Computed values

## orthorhombic Sn3Ir2Y3 (space group Cmcm, no. 63), 193Ir Mössbauer spectrum
r2SCAN meta-GGA results
Ir quadrupole splitting: 3.27 mm/s
V_zz(Ir): 21.1 ×10²¹ V/m²
η_Q(Ir): 0.21